According to DFT (PBEsol), antipolar orthorhombic (Pbca) Hf0.5Zr0.5O2 with Ga on 6.25% of the cation sites and compensating vacancies on 1.56% of the O sites (clamped to the polar phase's (111) plane at +3% biaxial strain, in its own lowest orientation, one quasi-random Hf15Zr15Ga2O63 cell) (remark: not checked against measurements) has a calculated energy band gap (counting any defect levels) of 3.73 eV. At the DFT (r2SCAN) level, silicon dioxide (SiO2) (space group P3_121) (α-quartz structure, in tension along [10-1-1], other stresses relaxed) (remark: the indices depend on the axes' setting, which may be turned 180° about c from the usual one) shows a true tensile stress at 1% strain of 1.30 GPa, a true tensile stress at 2.5% strain of 3.14 GPa, a true tensile stress at 3.8% strain of 4.63 GPa, a true tensile stress at 4.4% strain of 4.88 GPa and a true tensile stress at 4.7% strain of 5.06 GPa. At the RPBE//r2SCAN+rVV10 level, the reaction GaCl3(py)* + 3 H* (on O) → Ga vacancy holding 3 H + GaCl3(py)(g) (py = pyridine) at a top Ga atom (originally bonded to 3 O) on bare β-Ga2O3(010) (1.37 nm² cell) (remark: not checked against measurements; a state may be metastable; the surface is metastable, as it has a lower form) shows an E_des(etch product) of 0.84 eV. According to r2SCAN with HSE06 band edges, substitutional phosphorus on the oxygen site (PO) in rutile titania (space group P4_2/mnm) (with the pure elements as reservoirs) (remark: an unsure finite-size correction; not checked against measurements) has a ΔHf (EF = E_VBM + Eg/2) of -2.48 eV and a stable charge state q at midgap EF of 7 e. At the transition-state theory on r2SCAN+rVV10 level, the reaction [CHO2]* + Ru(EtCp)2 → EtCp* + [CHO2]Ru(EtCp) (Ru(EtCp)2 = bis(ethylcyclopentadienyl)ruthenium) at a full inhibitor layer of HCOOH (bound by HCOOH + NH2* → CHO2* + NH3; 4.3 per nm²) on amorphous Si3N4 with surface densities of 4.3 NH2 and 4.3 NH per nm² (1.16 nm² cell, gas at 10 Pa) (remark: not checked against measurements; a higher saddle may lie on the way; from a constrained structure, not a true saddle; its edge-sharing tetrahedra may be unusually reactive; one patch of a glass that a learned potential made; the slab has a lower form; with estimated vibrations) shows a base-10 logarithm of the per-site net rate in s⁻¹ at 150 °C, assuming no competing reactions of -39.4, a base-10 logarithm of the per-site net rate in s⁻¹ at 250 °C, assuming no competing reactions of -32.2 and a base-10 logarithm of the per-site net rate in s⁻¹ at 350 °C, assuming no competing reactions of -27.2. At the DFT (PBEsol) level, rutile TiO2 with 1 Ti replaced by Sr and 2 O by F in a supercell of 8 formula units (lowest arrangement found, stress-free, space group Imm2) (remark: not checked against measurements) shows a lowest optical phonon frequency ω(Γ) for the 24-atom cell with no LO-TO correction of 42 cm-1 and a highest optic-mode wavenumber at the Brillouin-zone centre (cell of 24 atoms, LO–TO splitting omitted) of 837 cm-1. According to rev-vdW-DF2, the reaction Ru(acac)2(CO)2(g) + 3/2 [Al(N(CH3)2)3]2(g) → RuAl(s) + 2 Al(N(CH3)2)2(acac)(g) + 5 CH3NCH2(g) + 2 CO(g) + 5/2 H2(g) (acac: acetylacetonate) (remark: this method missed its lab check, putting depositions too far uphill) has a ZPE-uncorrected reaction energy (electronic energies only) of 6.90 eV, a Gibbs free energy change at 200 °C for gaseous reactants and products each at 1 bar of -1.09 eV, a Gibbs free energy change at 300 °C for gaseous reactants and products each at 1 bar of -2.52 eV and a Gibbs free energy change at 400 °C for gaseous reactants and products each at 1 bar of -3.95 eV. At the transition-state theory on CCSD(T)//PBE0-D3(BJ) level, the gas-phase reaction TaBr5 + H2O → TaBr4(OH) + HBr (remark: not checked against measurements; the barrier from the reactants' complex may be much higher) shows a log10(k′/s⁻¹), with k′ the pseudo-first-order rate constant at 100 Pa co-reactant and 200 °C of 1.3, a log10(k′/s⁻¹), with k′ the pseudo-first-order rate constant at 100 Pa co-reactant and 300 °C of 1.5 and a log10(k′/s⁻¹), with k′ the pseudo-first-order rate constant at 100 Pa co-reactant and 400 °C of 1.7. According to detailed balance with unit sticking on RPBE//rev-vdW-DF2, CO2 adsorbed on Mo(110) (remark: the same calculation in rev-vdW-DF2 missed its lab check on binding energies) has a log10 of the rate constant for desorption in s⁻¹ at 200 °C of 10.5, a log10 of the rate constant for desorption in s⁻¹ at 300 °C of 11.6 and a log10 of the rate constant for desorption in s⁻¹ at 400 °C of 12.3. At the a collision-limit estimate on ωB97M(2)//PBE0-D3(BJ) level, the gas-phase reaction LiCp → Li + Cp (remark: not checked against measurements) shows an upper-limit estimate of log10(k∞ / s⁻¹) at T = 200 °C of -21.7, an upper-limit estimate of log10(k∞ / s⁻¹) at T = 300 °C of -14.8 and an upper-limit estimate of log10(k∞ / s⁻¹) at T = 400 °C of -10.0. At the PBEsol + Boltzmann transport with a constant mean free path level, B2 YCd (space group Pm-3m) (r2SCAN structure) (remark: the same calculation in r2SCAN missed its lab check) shows an apparent carrier concentration from the magnitude of the mean Hall coefficient at 295 K of 3.82 ×10²² cm⁻³ and a μ_Hall/ℓ (T = 295 K, MFP ℓ in nm) of 1.30 cm²/(V s). At the ωB97M-V//ωB97X-D3(BJ) level, the splitting of HfF(NH3)⁺ in vacuum into neutral HfF and the NH3 cation (remark: not checked against measurements; spin-contaminated) shows a dissociation energy D_0 of 5.10 eV. At the r2SCAN+rVV10 level, MoO2Cl2 adsorbed on a full inhibitor layer of (dimethylamino)trimethylsilane (bound by SiMe3(NMe2) → SiC5H14N* + ½ H2; 1.9 per nm²) on bare Ru(0001) (1.57 nm² cell) (remark: it binds more strongly between the inhibitors) shows a closest approach of the molecule's O to any surface Ru atom of 2.07 angstrom, a z(Mo, precursor) − z(top heavy atom, undisturbed layer) of -0.7 angstrom and a Bader net charge of the adsorbate of -0.88 e. At the PBE0-D3(BJ)//ωB97X-D3(BJ) level, the appearance of F⁺ from gaseous CF3CHF under electron impact (co-products: CF3CH + 2 e⁻) (parent molecule: 1,2,2,2-tetrafluoroethyl radical) (remark: not checked against measurements) shows a thermodynamic threshold energy at 0 K of 22.57 eV. At the CCSD(T)//ωB97X-D3(BJ) level, e + SiH2(THF) → SiH2⁻ + THF (dissociative attachment, gas phase) (thf: tetrahydrofuran) (remark: not checked against measurements) shows a thermodynamic threshold energy at 0 K of -0.14 eV. At the harmonic transition-state theory on r2SCAN+rVV10//rev-vdW-DF2 level, the reaction SiClI2* → SiI2* + Cl* on Co/Si-terminated CoSi2(110) (remark: the same calculation in rev-vdW-DF2 missed its lab check on barriers) shows a log₁₀ of the forward rate constant kf (s⁻¹) at 200 °C of 7.1, a log₁₀ of the forward rate constant kf (s⁻¹) at 300 °C of 8.1 and a log₁₀ of the forward rate constant kf (s⁻¹) at 400 °C of 8.7. According to r2SCAN+rVV10, a free-standing (111) slab of cubic (Fm-3m) ZrO2 with 2 cation layers (bare, held to its symmetry) (remark: the same calculation in HSE06 missed its lab check; keeps its phase only while its symmetry is held; the k-mesh can miss a band edge) has an ionization energy from the bulk VBM averaged over both surfaces of 7.02 eV. According to DFT (r2SCAN), the Si-S pair (Si on Cu's site and S on Cu's site) in Cu (space group Fm-3m) (108-site supercell, 3.09 Å apart, on lattice sites 2.53 Å apart, sharing no host neighbours) (remark: this method missed its lab check on indium's pairs in Cu and Ag) has a binding energy (positive for attraction) of -0.111 eV. According to one-shot HSE06 on r2SCAN+rVV10 orbitals and geometries, a free-standing Hf0.5Zr0.5O2 slab (parent phase: polar orthorhombic Pca21, orientation: (111), cation layers: 5) (polar axis c, Hf and Zr in alternate planes, 1×2 cell, with 1 × (O²⁻ added on the positive face and O²⁻ taken off on the negative face) per 91 Å² cell) (remark: not checked against measurements; the k-mesh can miss a band edge) has an IE (positive polar face) of 7.76 eV, an ionisation energy I of the surface with negative bound charge of 7.50 eV, an electron affinity χ of the positively poled surface of 2.35 eV, an electron affinity of the negative polar surface of 2.09 eV and a calculated energy band gap (counting any surface states) of 5.41 eV. At the B3LYP-D4/C-PCM with no outer waters level, the aqueous [Ba(C2H4NO2)(H2O)8]⁺ ion (distorted tricapped trigonal prismatic, singlet, ligand bound by 1 carboxyl O; ligand, in any protonation state: glycinate) shows a bond distance between the barium centre and the carboxyl O donor atom of 2.802 angstrom, a min. Ba–water bond length of 2.807 angstrom and a greatest barium–oxygen bond length to an aqua ligand of 2.941 angstrom. According to HSE06-D3(BJ)//r2SCAN+rVV10 with a CCSD(T) cluster correction, the etch step (*Si)(*SiH)2SiH + MeOH(g) → (*Si)(*SiH)2Si(OCH3) + H2(g) (MeOH replacing H) on Si(110), with one H on each top Si atom (1.25 nm² cell) (remark: not checked against measurements) has an E_ads = E(surface + reactant) − E(surface) − E(reactant) of -0.21 eV, a reaction energy from separated reactants to separated products of -0.67 eV, a relative energy of the adsorbed product state (separated reactants = 0) of -0.72 eV and a desorption energy of the gas-phase product of 0.05 eV. At the TASK level, a Ge dangling bond (backed by three Ge) near the interface of SiO2 on Ge(001) (0.7 Å into the Ge from interface 1) (remark: one site in one model; one charge is only metastable; the same calculation in HSE06 failed its lab check on Si and SiC) shows an E(+1/0) − EV, with EV of Ge of -0.67 eV and an E(0/-1) − EV, with EV of Ge of -0.19 eV. At the DFT (r2SCAN) level, Pca2₁ Hf0.5Zr0.5O2 with 9.38% Mn on cation sites, compensated by vacancies on 4.69% of O sites (stress-free, one quasi-random Zr15Hf14Mn3O61 cell) (remark: not checked against measurements) shows a Hill-averaged bulk modulus of 192 GPa and a G_VRH of 85 GPa. At the r2SCAN on HSE06 geometries level, substitutional chromium on the hafnium site (CrHf) in baddeleyite-type hafnium dioxide (charge -2, spin 2, about C1 symmetry) shows a total net spin on chromium atoms of 3.67 electrons, a total net spin on hafnium atoms of 0.07 electrons and a total net spin on oxygen atoms of 0.26 electrons.